Simulation summary

compound  system  theory  remark  surface work function prior to functionalisation [eV]
clean iridium (111) surface  ordered monolayer of the amine C8H19N (R-NH2 → RNH2*, R = octyl), packing density 5.24 molecules/nm², 1 per supercell  BEEF-vdW on rev-vdW-DF2 geometries  not checked against measurements  5.72
bare Al(111)  ordered monolayer of the thiol C4H10S (R-SH → RS* + ½ H2, R = butyl), 3.63 molecules per nm², 1 per cell  r2SCAN+rVV10 on rev-vdW-DF2 geometries  not checked against measurements  4.17